DFT results

DFT-r2SCAN run on tetragonal CrFeCu₂S₄ (space group I4̄, no. 82) finished: maximum local magnetic moment = 3.36 μ_B, μ_0M = 0.16 T, unsigned degree of spin polarisation at E_F = 100 %, energy of the lowest non-ferromagnetic order relative to the ferromagnetic state = -134 meV per magnetic atom
r2SCAN+U run on orthorhombic FeCsO₂ (space group Immm, no. 71) finished: volume = 21.3 Å^3/atom
r2SCAN+rVV10 run on orthorhombic TaNdO₄ (space group Cmc2₁, no. 36) finished: heat of formation = -3.50 eV per atom
DFT-r2SCAN run on orthorhombic V₃LiO₆ (space group Pnnm, no. 58) finished: heat of formation = -2.55 eV per atom